First-principles data

[transition-state theory on HSE06-D3(BJ)//r2SCAN+rVV10] amorphous SiO2 film surface with an areal OH density of 4.1/nm², MoO2Cl2 adsorbed on a full inhibitor layer of acetic acid (bound by AcOH + OH* → C2H3O2* + H2O; 3.4 per nm²), less one molecule per cell,, 1.45 nm² cell (remark: not checked against measurements; one patch of a glass that a learned potential made; the slab has a lower form; with estimated vibrations): Arrhenius activation energy of molecular desorption (400 °C) = 0.86 eV, log10 of the rate constant of molecular desorption in s⁻¹ (250 °C) = 9.3, log10 of the rate constant of molecular desorption in s⁻¹ (400 °C) = 11.2, log10 of the rate constant of molecular desorption in s⁻¹ (550 °C) = 12.3
[transition-state theory on r2SCAN+rVV10] amorphous HfO2 film surface with an areal OH density of 6.7/nm², (cyclopentadienyl)tris(dimethylamido)hafnium adsorbed on a full inhibitor layer of ethanol (bound by EtOH + OH* → C2H5O* + H2O; 5.9 per nm²), 1.19 nm² cell (remark: not checked against measurements; one patch of a glass that a learned potential made; with estimated vibrations): Arrhenius activation energy of molecular desorption (250 °C) = 0.67 eV, log10 of the prefactor of molecular desorption in s⁻¹ (250 °C) = 19.1, log10 of the rate constant of molecular desorption in s⁻¹ (150 °C) = 11.2, log10 of the rate constant of molecular desorption in s⁻¹ (250 °C) = 12.7
[transition-state theory on r2SCAN+rVV10] amorphous MoO3 with an OH density of 4.1 nm⁻², as a model of native Mo oxide, 3-hexyne adsorbed, 1.46 nm² cell (remark: not checked against measurements; one patch of a glass that a learned potential made): Arrhenius activation energy of molecular desorption (250 °C) = 0.48 eV, log10 of the prefactor of molecular desorption in s⁻¹ (250 °C) = 16.8, log10 of the rate constant of molecular desorption in s⁻¹ (150 °C) = 11.1, log10 of the rate constant of molecular desorption in s⁻¹ (250 °C) = 12.2, log10 of the rate constant of molecular desorption in s⁻¹ (350 °C) = 12.9
[transition-state theory on r2SCAN+rVV10] amorphous Al2O3 with 7.2 OH per nm², dicarbonyl(methylcyclopentadienyl)(nitrosyl)molybdenum adsorbed on a full inhibitor layer of acetic acid (bound by AcOH + OH* → C2H3O2* + H2O; 5.4 per nm²), less one molecule per cell,, 1.11 nm² cell (remark: not checked against measurements; one patch of a glass that a learned potential made; the reference layer relaxed to a lower form; the slab has a lower form; with estimated vibrations): Arrhenius activation energy of molecular desorption (250 °C) = 0.78 eV, log10 of the prefactor of molecular desorption in s⁻¹ (250 °C) = 17.9, log10 of the rate constant of molecular desorption in s⁻¹ (150 °C) = 8.6, log10 of the rate constant of molecular desorption in s⁻¹ (250 °C) = 10.4, log10 of the rate constant of molecular desorption in s⁻¹ (350 °C) = 11.6
[transition-state theory on r2SCAN+rVV10] bare (100) face of TiN, bis(cyclopentadienyl)ruthenium adsorbed on a full inhibitor layer of butanal (bound by butanal → C4H7O* + ½ H2; 5.6 per nm²), 1.78 nm² cell (remark: not checked against measurements; with estimated vibrations): Arrhenius activation energy of molecular desorption (250 °C) = 0.51 eV, log10 of the prefactor of molecular desorption in s⁻¹ (250 °C) = 16.3, log10 of the rate constant of molecular desorption in s⁻¹ (150 °C) = 10.2, log10 of the rate constant of molecular desorption in s⁻¹ (250 °C) = 11.4, log10 of the rate constant of molecular desorption in s⁻¹ (350 °C) = 12.1
[transition-state theory on rev-vdW-DF2//r2SCAN+rVV10] amorphous Si3N4 with 4.3 NH2 and 4.3 NH per nm², bis(ethylcyclopentadienyl)ruthenium adsorbed on a full inhibitor layer of butyltrihydroxysilane (bound by Si(nBu)(OH)3 + NH2* → SiC4H11O3* + NH3; 3.4 per nm²), less one molecule per cell,, 1.16 nm² cell (remark: not checked against measurements; one patch of a glass that a learned potential made; the reference layer relaxed to a lower form; the slab has a lower form; with estimated vibrations): Arrhenius activation energy of molecular desorption (250 °C) = 1.08 eV, log10 of the rate constant of molecular desorption in s⁻¹ (150 °C) = 5.3, log10 of the rate constant of molecular desorption in s⁻¹ (250 °C) = 7.8, log10 of the rate constant of molecular desorption in s⁻¹ (350 °C) = 9.5
[transition-state theory on optB88-vdW//r2SCAN+rVV10] bare Mo(110) surface, benzaldehyde adsorbed, 1.12 nm² cell (remark: not checked against measurements): Arrhenius activation energy of molecular desorption (250 °C) = 3.99 eV, log10 of the rate constant of molecular desorption in s⁻¹ (150 °C) = -27.8, log10 of the rate constant of molecular desorption in s⁻¹ (250 °C) = -18.7, log10 of the rate constant of molecular desorption in s⁻¹ (350 °C) = -12.6, log10 of the rate constant of molecular desorption in s⁻¹ (450 °C) = -8.2
[transition-state theory on rev-vdW-DF2//r2SCAN+rVV10] bare Ru(0001), trichloro(cyclopentadienyl)hafnium adsorbed on a full inhibitor layer of aniline (bound by aniline → C6H6N* + ½ H2; 1.9 per nm²), less one molecule per cell,, 1.57 nm² cell (remark: not checked against measurements; with estimated vibrations): Arrhenius activation energy of molecular desorption (250 °C) = 2.15 eV, log10 of the rate constant of molecular desorption in s⁻¹ (150 °C) = -6.5, log10 of the rate constant of molecular desorption in s⁻¹ (250 °C) = -1.6, log10 of the rate constant of molecular desorption in s⁻¹ (350 °C) = 1.7
[transition-state theory on optB88-vdW//r2SCAN+rVV10] amorphous WO3 with 4.1 OH per nm² (a model of tungsten's native oxide), tetrakis(dimethylamido)hafnium adsorbed on a full inhibitor layer of bis(dimethylamino)dimethylsilane (bound by SiMe2(NMe2)2 + 2 H* → SiC4H13N* + C2H7N; 2.0 per nm²), 1.46 nm² cell (remark: not checked against measurements; one patch of a glass that a learned potential made; other bonds change too; with estimated vibrations): Arrhenius activation energy of molecular desorption (250 °C) = 0.89 eV, log10 of the rate constant of molecular desorption in s⁻¹ (150 °C) = 8.5, log10 of the rate constant of molecular desorption in s⁻¹ (250 °C) = 10.5, log10 of the rate constant of molecular desorption in s⁻¹ (350 °C) = 11.9
[transition-state theory on rev-vdW-DF2//r2SCAN+rVV10] amorphous TiO2 film surface with an areal OH density of 4.1/nm², MoO2Cl2 adsorbed on a full inhibitor layer of aniline (bound by aniline + OH* → C6H6N* + H2O; 2.7 per nm²), less one molecule per cell,, 1.46 nm² cell (remark: not checked against measurements; one patch of a glass that a learned potential made; with estimated vibrations): Arrhenius activation energy of molecular desorption (400 °C) = 1.18 eV, log10 of the rate constant of molecular desorption in s⁻¹ (250 °C) = 6.5, log10 of the rate constant of molecular desorption in s⁻¹ (400 °C) = 9.1, log10 of the rate constant of molecular desorption in s⁻¹ (550 °C) = 10.7
[transition-state theory on optB88-vdW//r2SCAN+rVV10] amorphous Ta2O5 film surface with an areal OH density of 4.7/nm², HfCl4 adsorbed, 1.27 nm² cell (remark: not checked against measurements; one patch of a glass that a learned potential made; the slab has a lower form): Arrhenius activation energy of molecular desorption (250 °C) = 1.98 eV, log10 of the rate constant of molecular desorption in s⁻¹ (150 °C) = -5.7, log10 of the rate constant of molecular desorption in s⁻¹ (250 °C) = -1.2, log10 of the rate constant of molecular desorption in s⁻¹ (350 °C) = 1.9, log10 of the rate constant of molecular desorption in s⁻¹ (450 °C) = 4.0
[transition-state theory on rev-vdW-DF2//r2SCAN+rVV10] bare W(110) surface, Mo(CO)6 adsorbed on a full inhibitor layer of N,N-dimethylaniline (bound by PhNMe2 → C8H10N* + ½ H2; 2.0 per nm²), less one molecule per cell,, 1.48 nm² cell (remark: not checked against measurements; the adsorbed molecule has taken so much charge that it has all but reacted; with estimated vibrations): Arrhenius activation energy of molecular desorption (250 °C) = 4.75 eV, log10 of the rate constant of molecular desorption in s⁻¹ (150 °C) = -37.0, log10 of the rate constant of molecular desorption in s⁻¹ (250 °C) = -26.2, log10 of the rate constant of molecular desorption in s⁻¹ (350 °C) = -18.9
[transition-state theory on optB88-vdW//r2SCAN+rVV10] bare Pt(111) surface, (dimethylamino)trimethylsilane adsorbed, 1.07 nm² cell (remark: not checked against measurements; its electronic state is in doubt): Arrhenius activation energy of molecular desorption (250 °C) = 1.24 eV, log10 of the rate constant of molecular desorption in s⁻¹ (150 °C) = 3.8, log10 of the rate constant of molecular desorption in s⁻¹ (250 °C) = 6.7, log10 of the rate constant of molecular desorption in s⁻¹ (350 °C) = 8.6, log10 of the rate constant of molecular desorption in s⁻¹ (450 °C) = 9.9
[transition-state theory on optB88-vdW//r2SCAN+rVV10] amorphous InGaZnO4 film surface with an areal OH density of 6.9/nm², tricarbonyl(trimethylenemethane)ruthenium adsorbed on a full inhibitor layer of (dimethylamino)trimethylsilane (bound by SiMe3(NMe2) + H* → SiC3H9* + C2H7N; 3.4 per nm²), less one molecule per cell,, 1.16 nm² cell (remark: not checked against measurements; one patch of a glass that a learned potential made; the slab has a lower form; with estimated vibrations): Arrhenius activation energy of molecular desorption (250 °C) = 0.65 eV, log10 of the rate constant of molecular desorption in s⁻¹ (150 °C) = 9.8, log10 of the rate constant of molecular desorption in s⁻¹ (250 °C) = 11.3, log10 of the rate constant of molecular desorption in s⁻¹ (350 °C) = 12.3